Calculated properties

compound  symmetry  method  density of electronic states g(E) within roughly 0.2 eV on either side of the Fermi level [states/eV per atom]
Nb<sub>4</sub>CN<sub>3</sub>  Cmmm, No. 65  DFT-LDA  0.416